Computed values

When trigonal Bi₂Sb₄Te₃ in P3̄m1 is calculated with r2SCAN+rVV10, the atomic volume is 33.1 Å³/atom.
When FeOCl in Pca21 is calculated with r2SCAN+U+rVV10, the net spin moment is 0.00 μB/atom.
We ran r2SCAN+rVV10 on orthorhombic Sc₂Te₂Se in Fddd and found that its calculated smallest valence-to-conduction band separation at the same k-point is 0.44 eV.
When rhombohedral Ca₄MgO₅ in R3̄m is calculated with r2SCAN+U, the ΔEf is -3.19 eV per atom.
When orthorhombic CuGe₃ in Pmma is calculated with r2SCAN, the ΔEf is 0.06 eV per atom.
When a monoclinic NdRuSi₂(100) slab in P2₁/m is calculated with r2SCAN, the work function φ is 2.95 eV.
We ran r2SCAN on KTlBiF6 in P31c and found that its net spin moment is 0.00 μB/atom.
We ran r2SCAN+rVV10 on orthorhombic Rb₇Li₅Cd₃Mn₂Fe₂Se₁₄ in F222 and found that its bulk modulus B is 30 GPa.
When monoclinic NaCaAuHgAs₂ in P2₁/m is calculated with r2SCAN, the ΔEf is -0.64 eV per atom.
When orthorhombic BiAlO₃ in P2₁2₁2₁ is calculated with r2SCAN, the ΔEf is -2.19 eV per atom.
We ran r2SCAN on an orthorhombic Nb₃SiC(150) slab in Cmcm and found that its work function φ is 4.03 eV.
When DyCrO3 in Pnma is calculated with a study of an altermagnet's splitting in HSE06 (with r2SCAN+U's k-mesh correction) (remark: from a coarse k-mesh), the HSE06 mean altermagnetic band splitting is 0.020 eV.